Q: What does DFT-LDA give for RbCuF3 in Pm-3m?
A: The volume is 12.7 Å³/atom.

Task: estimate the r2SCAN meta-GGA result for platinum lead silicide (Pt$_{6}$PbSi$_{2}$) in P$\bar{6}$ (lattice fixed to that of Pt$_{6}$GeSi$_{2}$).
Answer: mean distance to the nearest neighbour 2.472 Å and mean distance from the Pb site to its 3 nearest neighbours 2.596 Å

Q: What does HSE06 hybrid DFT give for Al5P3N2 in R3m?
A: The calculated smallest direct gap is 0.664 eV.

Task: estimate the DFT (PBEsol) result for GeSi3O8 in Pmm2.
Answer: volume 8.2 Å³/atom

Task: estimate the DFT (PBEsol) result for Pd6AlBi in P4/mmm (-1% uniaxial strain along [001]) (remark: doubtful).
Answer: density of states within about 0.2 eV of the Fermi level 0.312 states/eV per atom

Q: What does r2SCAN meta-GGA give for a sheet of MnPTe3?
A: The density of states within about 0.2 eV of the Fermi level is 0.116 states/eV per atom, the spin polarisation near the Fermi level is 16.76 %, the mean in-plane Young's modulus of the sheet is 44.62 N/m and the largest spin moment on one atom is 4.461 μB.

When HfO2 (amorphous) is measured, the band gap is 5.7 eV (electron energy loss spectroscopy).
Q: What does r2SCAN meta-GGA give for hafnium oxide (HfO$_{2}$) in P6$_{4}$22?
A: The calculated band gap is 4.93 eV.

Q: What does PBE+D3(BJ) give for lead tin antimonide (PbSnSb$_{2}$) in R3m (P = 2 GPa)?
A: The volume is 37.3 Å³/atom.